Calculated properties

1. F interstitial at the coincidence interface between tetragonal MoSi2(110) and Ta-terminated TaN(0001) (WC structure), 0.71 nm² of interface per solute atom, surface cell ratio 4:9, relative rotation 0.1°, residual TaN strain 2.8% / 2.5%: GGA-PBEsol (remark: the same calculation in r2SCAN missed its lab check; an idealized interface, with no sites tried inside the TaN; the conductor would break within itself first) Rice-Wang ΔW_sep per solute, solute retained on the cleaved MoSi2 surface (< 0 embrittling) -2.38 eV
2. gas-phase reaction Sc(NEtMe)3 + NH3 → Sc(NH2)(NEtMe)2 + HNEtMe: r²SCAN-D4//PBE0-D3(BJ) (remark: not checked against measurements; the saddle lies below the separated products; the reactants first form a complex; the barrier from the reactants' complex may be much higher) HTS − ΣH(separated reactants) at 298 K, one step -65.8 kJ/mol
3. free pair of neutral vanadium and germanium atoms, lowest-energy state found, with respect to the isolated atoms: scalar-relativistic MP2 (remark: not checked against measurements) interatomic potential at 0.6 Å 667.3 eV, interatomic potential at 0.7 Å 396.2 eV, interatomic potential at 0.8 Å 248.8 eV, interatomic potential at 0.9 Å 157.9 eV, interatomic potential at 1 Å 101.1 eV, interatomic potential at 1.1 Å 62.39 eV
4. amorphous In-Ga-Zn-O (In:Ga:Zn = 1:1:2), Ga atom (bonded to 4 O at 1.82 to 1.90 Å), pristine structure from quench run 4: r²SCAN with semicore states (remark: such values missed their lab check; a learned potential made the glass) ⁷¹Ga quadrupole coupling constant (C_Q) 22.4 MHz
5. Si(111), with one H on each top Si atom, F atom (in ClF, which has no bond to the surface; bonded to Cl) of reacted ClF3 (split into ClF (with no bond to the surface) and 2 × F (on Si)), coverage 0.87 per nm²: HSE06 ΔSCF on r²SCAN+rVV10 geometries (remark: not checked against measurements; other products may be lower; less sure, as electrons probably drifted into a level that the hole pulls down; a charge-transfer final state, so the main line may lie higher) F 1s core-level shift vs. the mean of the non-equivalent Cl-bonded F sites in gaseous ClF3 -3.27 eV
6. 180° domain wall of (010) orientation in Hf0.5Zr0.5O2 in its polar orthorhombic Pca2_1 structure, with the tetragonal pattern reversed and the polar layers in register, which is locally Pbca, cations ordered in planes that alternate along c, at -1% biaxial strain across the polar axis: HSE06 on r²SCAN+rVV10 geometries (remark: not checked against measurements) areal energy density of the domain wall -31.1 mJ/m², domain-wall propagation barrier for one step of the whole wall, O crossing the cation plane 233.5 mJ/m²
7. rock salt AlN with Sc on 33.3% of the cation sites, stress-free, one quasi-random Al32Sc16N48 cell: GGA-PBEsol (remark: the same calculation in r2SCAN+rVV10 missed its lab check) relative energy (wurtzite phase = 0) 26.4 meV per formula unit
8. gaseous SiMe2(iBu), name: isobutyldimethylsilicon: binary-encounter-Bethe (BEB) theory on Hartree-Fock orbitals with an ωB97M-V threshold (remark: not checked against measurements) kiz (Maxwellian, Te = 2 eV) 8.7e-16 m³/s, kiz (Maxwellian, Te = 3 eV) 5e-15 m³/s, kiz (Maxwellian, Te = 5 eV) 2.8e-14 m³/s, kiz (Maxwellian, Te = 10 eV) 1.4e-13 m³/s
9. wurtzite gallium(III) nitride, Tc at the Ga position, total spin moment of 2 μB in the +2 charge state and 1 μB in the +1 charge state: DD-r²SCAN mass-weighted displacement ΔQ between charge states +2 and +1 1.37 amu^½ Å, ΔR_max between charge states +2 and +1 0.08 Å
10. gaseous CuCl(NH2), name: amidochlorocopper: B2GP-PLYP-D3(BJ)//ωB97X-D3(BJ) (remark: not checked against measurements; the double hybrid and the other functionals disagree; an electronic state is unsure) vertical detachment energy of the anion 4.10 eV
11. S-for-Mo substitution at the (112)[1-10] symmetric tilt grain boundary in MoSi2 with the C11b structure, areal solute density 1/0.82 nm⁻²: r²SCAN (remark: not checked against measurements; the solute relaxes over 1 Å off that site) E_seg,min (from a substitutional site in bulk MoSi2, negative if bound) -2.14 eV
12. amorphous Al2O3 with 7.2 OH/nm², reaction O-H* + MoCl5 → O-MoCl4* + HCl at a full inhibitor layer of butylsilane (bound by SiH3(nBu) + H* → SiC4H11* + H2; 2.7 per nm²), less one molecule per cell,, surface cell area 1.11 nm², p = 10 Pa: transition-state theory on rev-vdW-DF2//r²SCAN+rVV10 (remark: not checked against measurements; one patch of a glass that a learned potential made; the slab has a lower form; with estimated vibrations) log10 of the net turnover frequency in s⁻¹ at 250 °C, neglecting competing reactions 0.2, log10 of the net turnover frequency in s⁻¹ at 400 °C, neglecting competing reactions -0.1, log10 of the net turnover frequency in s⁻¹ at 550 °C, neglecting competing reactions -0.3